Formula & Symmetry & Case & Functional & Remark & Average Sc-site bond length (first coordination sphere) [Å] \\
\hline
LaLuSc2O6 & Pm & - & r²SCAN & - & 2.173 \\
Sc4SeTe5 & Cm & - & rVV10 & - & 2.916 \\
Sc2GaAlO6 & Cm & - & r²SCAN & - & 2.125 \\
InSc3O6 & Cm & - & GGA-PBE & - & 2.137 \\
ScTeCl & - & free-standing 2D crystal & r²SCAN & doubtful & 2.260 \\
Sc2O3 & C2/m & - & GGA-PBEsol & - & 2.094 \\